PBEsol run on C9 Mo16 Nb2 (C2/m), two solute atoms near each other finished: electronic density of states near the Fermi level (within about 0.4 eV) = 0.597 states/eV per atom, pairwise interaction energy ΔE_int (positive = repulsive) = 0.053 eV
LDA run on Be2 Li1 Na1 P2 (P-3m1) finished: electron effective mass = 0.39 m_0
r2SCAN+D3(BJ) run on Mo3S3Se2Te (P3m1), P substituting for Te, 1 in 4 finished: lattice constant a = 3.265 Å, c = 19.02 Å, average distance from the impurity site to the 3 nearest atoms = 2.432 Å, change in cell volume per atom = -1.640 %
r2SCAN run on HfZr3V2N6 (P-1) finished: lattice constant a = 3.156 Å, lattice constant b = 5.427 Å, c = 8.251 Å
r2SCAN run on Ti4AuC2As (P-6m2), neutral As-on-Au antisite, 32-atom cell finished: average displacement of first-nearest-neighbor atoms away from the defect site = -0.004 Å, largest atomic shift in the host crystal = 0.030 Å
vdW-DF-C09 run on Ba2La2CuAgO8 (Amm2) (remark: doubtful: it includes the strain energy of another functional's geometry) finished: energy relative to the composition-weighted average of BaLaCuO4 and BaLaAgO4 in their I4mm forms = -6.802 meV per atom
PBEsol run on Rb1 S2 Sc1, slab model of the (11-20) surface, ≈10 Å thick, Rb → K substitution at the outermost Rb sites finished: valence band maximum below the vacuum level = 4.40 eV
GAM run on stannite-type CZTSe, platinum dopant on a tin site (Pt_Sn), site fraction 1/4 (remark: doubtful: it includes the strain energy of another functional's geometry) finished: energy of substitution = 1.75 eV
HSE06 run on As2 Ni5 (Ibam), (110) slab, 10.3 Å slab finished: electronic density of states near the Fermi level (within about 0.2 eV) = 0.375 states/eV per atom
r2SCAN+rVV10 run on Cu2 O3 Sr1 (Cmmm) finished: electronic density of states near the Fermi level (within about 0.4 eV) = 0.294 states/eV per atom
HSE06 run on Ba1 Mg4 Pd1 (Pmma), neutral magnesium-on-palladium antisite (Mg_Pd), supercell size: 24 atoms, reference: pure elements (remark: doubtful: it includes the strain energy of another functional's geometry) finished: ΔEf = 2.45 eV
HSE06 run on Cu1 Mn1 Se2 Tl1 (I-4m2), bismuth dopant on a manganese site (Bi_Mn), site fraction 1/5 (remark: not the ground state) finished: calculated widest DOS gap near the Fermi level EF = 0.893 eV, calculated gap between the highest occupied and lowest unoccupied levels = 0.893 eV, net μ_spin per cell = 19 Bohr magnetons, largest local spin magnetic moment μ_spin = 4.461 Bohr magnetons
rVV10 run on Se5 Sn1 (C2/m), aluminum dopant on a tin site (Al_Sn), site fraction 1/6 finished: energy of substitution = -0.61 eV
rVV10 run on Ga1 In7 Se8 (P3m1), neutral indium-on-selenium antisite (In_Se) (site 7 of 8), supercell size: 48 atoms, reference: pure elements (remark: doubtful) finished: ΔEf = 2.54 eV
HSE06 run on Ba4Sr2O5N (C2/c), far pair (remark: doubtful) finished: calculated widest DOS gap near the Fermi level EF = 2.376 eV
HSE06 run on BeGeN2 (Pna21), (100) surface, 10.3 Å film finished: specific surface energy = 2.18 J/m^2
BEEF-vdW run on Sr2Pd3AsP2 (Immm), neutral As interstitial, 32-atom cell finished: electronic density of states near the Fermi level (within about 0.4 eV) = 0.343 states/eV per atom
v2-sregTM run on Sc4ZrAg5 (P4/mmm) finished: electronic density of states near the Fermi level (within about 0.2 eV) = 0.983 states/eV per atom
HSE06 run on Li3SbS4 (lithium thioantimonate) (I-42m), phosphorus dopant on an antimony site (P_Sb), site fraction 1/8 finished: calculated widest DOS gap near the Fermi level EF = 3.401 eV, calculated gap between the highest occupied and lowest unoccupied levels = 3.401 eV
rMS-RPBEl run on Ca1 Sb3 (C2/m), neutral antimony vacancy (V_Sb) (5-fold site), 32-site supercell finished: electronic density of states near the Fermi level (within about 0.4 eV) = 0.247 states/eV per atom
PET-OMat-S (machine-learned potential) run on Ni3 V1 (Pmmn) finished: GH = 89.01 GPa, Hill-averaged Young's modulus = 233.1 GPa, isotropic Poisson ratio (VRH) = 0.309, longitudinal wave velocity of the polycrystalline aggregate = 6.180 km/s, S-wave velocity of the polycrystalline material = 3.246 km/s, elastic Debye temperature θD = 483.7 K
SevenNet-0 (machine-learned potential) run on ScUCo3Ge (P63mc) finished: mean atomic volume = 14.6 A^3/atom
optB88-vdW run on Al1 Nb2 O8 Sc1 (Cm), neutral oxygen vacancy (V_O) (site 3 of 8), 36-site supercell finished: net μ_spin per cell = 1.999 Bohr magnetons, largest local spin magnetic moment μ_spin = 1.098 Bohr magnetons
PBEsol run on Al2 Ni1 Pd6, slab model of the (001) surface, ~12 Å thick ({110} of the parent tetragonal lattice), outermost Al replaced by Ga finished: vacuum work function = 4.93 eV